DFT results

formula & symmetry & case & method & result \\
\hline
GaPdNb & I4mm, no. 107 & (110) surface plane, 12.3 Å thick layer & HISS & electron work function 4.32 eV \\
Sc6IrAg5 & Immm & Cd substituting for Ag (site 1 of 3), 1 in 10 & DFT-r2SCAN & a 4.766 Å; lattice parameter b 6.844 Å; lattice parameter c 14.30 Å; ⟨d⟩ from the doped site to its 14 NNs 3.140 Å; relative change in volume per atom 0.728 % \\